Calculated properties

## SrZr3N4 in P63/mmc
DFT (r2SCAN) results
interband ε2 (3 eV): 1.8
interband ε2 (5 eV): 5.4

## AgCu3La3 in C2/m, #12
DFT (r2SCAN) results
plasma frequency: 2.77 eV
rms Fermi velocity: 3.03 ×10⁵ m/s
resistivity times mean free path: 20.9 ×10⁻¹⁶ Ω m²
lowest plasma frequency: 2.26 eV
highest plasma frequency: 3.46 eV
resistivity times mean free path along best axis: 13.9 ×10⁻¹⁶ Ω m²

## C9H11Cd2NO13 in P-1, #2
r²SCAN+rVV10 results
electrons per atom (filled shells, C 2p): 2.2
band centre from the valence band top (filled shells, C 2p): -5.26 eV
electrons per atom (filled shells, O 2p): 4.9
band centre from the valence band top (filled shells, O 2p): -3.37 eV

## Sc4NiBi2 in I4/mcm
DFT (r2SCAN) results
field gradient Vzz (Sc): 1.04 ×10²¹ V/m²
field gradient's asymmetry (Sc): 0.06
quadrupole coupling size (Sc): 5.53 MHz
highest NQR line (Sc): 1.18 MHz
field gradient Vzz (Ni): 5.25 ×10²¹ V/m²
field gradient's asymmetry (Ni): 0.00